With HSE06, we obtain for the (100) surface of FeIr2 (space group C2/m) (18.6 Å film) (remark: not the ground state) a total magnetic moment per atom of 1.3 μ_B/atom.
With r2SCAN+D3(BJ)-ATM, we obtain for a freestanding sheet of monoclinic MoMgF6 (space group C2/m) (2 ML) a VBM depth below vacuum of 6.6 eV.
With r2SCAN, we obtain for Sn substituting for Cu (site 2 of 3) in Sr4Cu3Ga (space group Pmm2) (1 in 12) a substitutional energy of -1.5 eV.
Calculations on tetragonal Ti2Y2O5S2 (space group I4/mmm) with r2SCAN yield a mean atomic volume of 15 A^3/atom.
Calculations on tetragonal Au2NiMo (space group P4mm) with PBEsol yield a minimum optical phonon frequency ω_min at the Γ point (imaginary modes negative) of 64.55 1/cm.
With r2SCAN, we obtain for Au_{In} in TiAl3-type InPd3 (substitution level 1/8) (remark: doubtful) a substitutional energy of 1.7 eV.
Calculations on v_{Al} (q = 0) in triclinic AlIn3As2Sb2 (space group P1) (32-atom supercell) with PBEsol yield a calculated occupied-unoccupied gap of 0.000 eV.
With HSE06, we obtain for monoclinic GaAl9Mn3 (space group C2/m) (intermediate pair configuration) an electronic density of states near the Fermi level (within about 0.4 eV) of 0.323 states/eV per atom, an electron spin polarization in an energy window around EF of -15.35 %, a net spin magnetic moment per cell of 13.69 μB and a largest on-site spin moment of 3.002 μB.
With r2SCAN-L, we obtain for Nb_{Mo} in rhombohedral Mo3S4 (space group R-3) (substitution level 1/12) (remark: doubtful: it includes the strain energy of another functional's geometry) a substitutional energy of -0.7 eV.
Calculations on Zn_{Sc} (q = 0) (5-fold site) in rhombohedral Zn2Sc2O5 (space group R3m) (36-atom supercell, elemental reference states) with PBEsol yield a ΔEf of 6.0 eV.
With HSE06+D3(BJ), we obtain for Cd_{Ga} (site 3 of 4) in triclinic Ga2TeSe (space group P-1) (substitution level 1/16) (remark: doubtful) a net spin magnetic moment per cell of 0.500 μB and a largest on-site spin moment of 0.064 μB.
With r2SCAN, we obtain for v_{Co} (q = 0) in cubic AlCo2Hf (space group Fm-3m) (32-atom supercell) (remark: doubtful) an electronic density of states near the Fermi level (within about 0.4 eV) of 0.374 states/eV per atom, an electron spin polarization in an energy window around EF of 46.69 %, a net spin magnetic moment per cell of 5.657 μB and a largest on-site spin moment of 1.096 μB.
Calculations on Va_{Cr} (q = 0) in tetragonal CoCrV2 (space group P4/mmm) (32-atom supercell, elemental reference states) with PBEsol yield a ΔEf of 2.2 eV.
Calculations on the (110) surface of BaRu2O8 (space group C2/m) (14.1 Å film) with LDA yield a WF of 5.7 eV.
With PBEsol, we obtain for the (11-20) surface plane of trigonal Ta3HfC2As2 (space group P3m1) (film 8.3 angstroms in thickness) a WF of 4.2 eV.
Calculations on the (110) surface plane of tetragonal Al2ScLa (space group P4/mmm) (film 10.0 angstroms in thickness) with PBEsol yield an electronic density of states near the Fermi level (within about 0.2 eV) of 0.682 states/eV per atom.
With r2SCAN+D3(BJ), we obtain for a freestanding sheet of monoclinic TeO3 (space group C2/m) (2 ML) a CBM depth below vacuum of 6.4 eV.
With HSE06, we obtain for the (11-20) surface of Co3PdNi2 (space group P-6m2) (3.8 Å film) (remark: doubtful: it includes the strain energy of another functional's geometry) a surface energy per unit area of 1.2 J/m2.
Calculations on P_{Al} (q = 0) (next to 4 P) in trigonal Al3InP2As2 (space group P3m1) (32-atom supercell) with r2SCAN yield a mean radial shift ⟨Δr⟩ of the defect's first neighbours (negative if inward) of 0.017 Å and a maximum atomic displacement in the host lattice of 0.140 Å.
Calculations on a freestanding sheet of monoclinic MoWS3Se (space group P2/m) (2 ML) with LAK yield a CBM depth below vacuum of 4.3 eV.
With HSE06, we obtain for v_{Nb} (q = 0) (4-fold site) in tetragonal Nb5S2 (space group I4/mmm) (supercell size: 35 atoms, chemical potential limit: Nb-rich) (remark: doubtful: it includes the strain energy of another functional's geometry) a ΔEf of 1.5 eV.
With PBEsol, we obtain for Co_{Ni} in tetragonal Au2NiFe (space group P4mm) (substitution level 1/8) a unit-cell edge length a of 2.783 Å, a c of 7.265 Å, a ⟨d⟩ from the doped site to its 12 NNs of 2.632 Å and a relative change in volume per atom of 0.127 %.
Calculations on v_{Zr} (q = 0) in a sheet of TaZr2S6 (27-atom supercell, elemental reference states) with r2SCAN+SOC (remark: doubtful: it includes the strain energy of another functional's geometry) yield a ΔEf of 6.4 eV.
With r2SCAN+rVV10, we obtain for a neutral N vacancy (site 1 of 3) in Ti8C3N5 (space group P-1) (32-atom cell, from the pure elements) a ΔEf of 3.3 eV.
With LAK, we obtain for Mg_{Co} in L21 AlCo2Nb (Mg doping level: 25%) an electronic density of states near the Fermi level (within about 0.4 eV) of 0.311 states/eV per atom, an electron spin polarization in an energy window around EF of 42.04 %, a net spin magnetic moment per cell of 3.029 μB and a largest on-site spin moment of 1.604 μB.
Calculations on the (11-20) surface plane of rhombohedral BiLi2RbCl6 (space group R-3) (film 6.6 angstroms in thickness) with LDA (remark: doubtful: the cells may differ in a second way, such as a distortion that only some of them made, so their differences needn't come from the stated change) yield a CBM depth below vacuum of 3.8 eV.
Calculations on a sheet of RuSe2 (space group C2/m) (1 layer) with SG4 yield a VBM depth below vacuum of 4.7 eV.
Calculations on tetragonal Ni2CoW (space group I-4m2) with r2SCAN yield an electronic density of states near the Fermi level (within about 0.4 eV) of 0.743 states/eV per atom.
Calculations on Co_{Ni} in tetragonal ZnNiIrNb (space group I-4m2) (substitution level 1/8) with PBEsol yield a substitutional energy of 0.0 eV.
With HSE06, we obtain for hexagonal CoIr (space group P-6m2) a calculated band-gap energy of 0.0 eV.
With HISS, we obtain for the (10-10) surface plane of rhombohedral PdCoRh2Sc4 (space group R-3m) (film 3.9 angstroms in thickness) (remark: doubtful: it includes the strain energy of another functional's geometry) a surface energy per unit area of 1.8 J/m2.
With PBEsol, we obtain for the (11-20) surface plane of trigonal Zn2Au2LaMg (space group P-3m1) (film 4.5 angstroms in thickness) a calculated band-gap energy of 0.0 eV.